DFT results

| Formula | Case | Method | Remark | Result |
|---|---|---|---|---|
| the reaction BF* → B* + F* on Mo(111) | - | r2SCAN+rVV10//rev-vdW-DF2 | the same calculation in rev-vdW-DF2 missed its lab check | transition-state energy relative to the adsorbed reactant 0.70 eV |
| the reaction CH3CO* → CH3* + CO* on Ru(0001) precovered with 13.8 O per nm² | 1.02 nm² cell | rev-vdW-DF2 | this method missed its lab check on clean surfaces' barriers; the layer rearranges into a higher form than its reference, and a lower one may exist | transition-state energy relative to the adsorbed reactant 1.23 eV; reverse activation barrier from the separately adsorbed products 0.77 eV; transition-state energy relative to that on the clean surface, both referenced to the gas phase 1.80 eV |